- aqueous reaction in which water, with the aid of NH3, breaks the Si-Cl bond on post-halogen-etch silicon (modeled as the cluster Si(SiH3)3-Cl), 3 additional explicit H₂O, etchant at 1 mol L⁻¹, associative reaction path: r²SCAN-D4/SMD//B3LYP-D4 (remark: this method missed its lab check; the change with temperature is unreliable; rough, as its top isn't a saddle) log10 of the Eyring rate per bond in s⁻¹ (80 °C, 1 mol/L of etchant) 6.8
- monoclinic Ga2O3, nearest-neighbor F_{O}–v_{Ga} pair, charge -1, spin 1/2, on the Ga site with 4 O at a mean 1.84 Å and the O site with 3 Ga at a mean 1.91 Å, about Cs symmetry, nucleus: Ga with 4 O at 1.82 to 1.86 Å, 4.28 Å from the atom with the most spin: r²SCAN on HSE06 geometries (remark: the isotropic part lacks core polarization; in a test radical the isotropic part was over 25% off the all-electron value) isotropic ⁶⁹Ga hyperfine coupling a -5.83 MHz, axial ⁶⁹Ga hyperfine coupling b (A∥ = a + 2b) 0.47 MHz
- TiBr3 adsorbed on N/Ti-terminated TiN(100): RPBE//rev-vdW-DF2 (remark: the same calculation in rev-vdW-DF2 missed its lab check) adsorption energy (negative if bound) -1.81 eV, formation energy (against Ti(s), HBr(g) and H2(g)) -4.71 eV
- amorphous In-Ga-Zn oxide (In:Ga:Zn = 2:1:1), O atom (bonded to 2 In and 1 Zn; 3.03 Å from the defect) at an O vacancy holding one H (charge -1; as H on metal; the missing O was bonded to 4 In; nearest metals In at 1.9 Å, In at 2.4 Å, In at 2.7 Å, In at 2.9 Å and In at 3.5 Å): LAK on r²SCAN geometries (remark: such values missed their lab check; a learned potential made the glass; it may ionize in a larger cell; metals trap two of the electrons, and in HSE06 such forms are almost never as stable as charge +1) quadrupole coupling C_Q of ¹⁷O 4.27 MHz
- NiAl (amorphous), melt-and-quench structure, atoms held fixed: r²SCAN + Kubo-Greenwood on PBEsol geometries (remark: this method missed its lab check on glasses; a learned potential made the glass) residual resistivity 95.2 μΩ cm
- Ru substituting for Al at the Σ5 (310)[001] symmetric tilt grain boundary in CsCl-type RuAl, substituting on the most compressed Al site, one antisite atom per 0.84 nm²: r2SCAN (remark: not checked against measurements) segregation energy from a substitutional site in bulk RuAl (negative if bound) 0.70 eV
- AuAl (space group P2_1/m), off-stoichiometric, +0.2 at.% Al, cell angle beta = 92 deg: PBEsol + dilute-defect thermodynamics (remark: the same calculation in r2SCAN missed its lab check on diffusion in compounds) effective activation energy at 300 °C of diffusion by the Al vacancy, formation plus migration (across (001)) 2.35 eV, effective activation energy at 300 °C of diffusion by the Au interstitial, formation plus migration (across (001)) 3.16 eV
- In-Zn-O in the amorphous phase (In:Zn at. ratio 1:3), O atom (bonded to 1 In and 4 Zn at 1.98 to 2.40 Å), pristine structure from quench run 2: r²SCAN with semicore states (remark: such values missed their lab check; a learned potential made the glass) quadrupole coupling C_Q of ¹⁷O 2.23 MHz
- first transition state in the aqueous cleavage of the Si-N bond of Si(NH2)2F-NHSiH3 (a cluster model of silicon nitride) by H3PO4 with H3O⁺, 3 further explicit waters, etchant at 1 mol/L, its parts already together, associative path; at this point: Si-O forms: B3LYP-D4/C-PCM Si-N distance (bond to the leaving group) 1.688 Å, magnitude of the imaginary frequency 89 cm-1, Si-O distance (forming bond) 2.899 Å, angle between the forming bond and the bond to the leaving group 73 degrees
- bare W(110) surface, C atom (in C5MoO5; bonded to O and Mo; one of 3 alike) of reacted Mo(CO)6 (split into C5MoO5 (on W) and CO (on W)), adsorption density 0.88 nm⁻²: r²SCAN ΔSCF on r²SCAN+rVV10 geometries (remark: not checked against measurements; other products may be lower) core-level C 1s binding-energy shift (relative to C bonded to O and Mo in gaseous hexacarbonylmolybdenum, after adding the adsorbate-free surface's work function) -2.61 eV, initial-state part of the C 1s shift (relative to C bonded to O and Mo in gaseous hexacarbonylmolybdenum, after adding the adsorbate-free surface's work function) -0.02 eV, final-state (screening) part of the C 1s shift (relative to C bonded to O and Mo in gaseous hexacarbonylmolybdenum, after adding the adsorbate-free surface's work function) -2.59 eV
- electron-impact dissociative attachment of HfH2Cl gas forming HfH2 and Cl⁻: CCSD(T)//ωB97X-D3(BJ) (remark: not checked against measurements) thermochemical threshold energy at 0 K 1.86 eV
- elementary step Si2H6* → 2SiH3* on the Mo(111) surface: optB88-vdW//rev-vdW-DF2 (remark: not checked against measurements) reaction energy (each species adsorbed separately) -2.99 eV